Computed values

| Formula | Case | Theory | Remark | Silicon 2p core-electron binding energy relative to its average inside the Si with the defect absent [eV] | Si 2p initial-state shift with respect to the average binding energy in the interior of the silicon without the defect [eV] | Total minus initial-state Si 2p binding energy shift, both relative to the interior average of the defect-free Si [eV] |
|---|---|---|---|---|---|---|
| SiO2 film on the Si(001) substrate in model 3 | Si atom (bonded to 1 H at 1.51 Å and 3 Si at 2.35 Å; bonded to the added H; 5.0 Å into the Si from the interface) at a Si vacancy with added 3 H (charge -1; 3.3 Å into the Si from the interface) in a stack | PBEsol ΔSCF on HSE06 geometries | atoms' shifts narrowly missed their lab check; one small model of the interface; the frozen core made Si's shifts 12% too large in test molecules | -0.44 | -0.53 | 0.09 |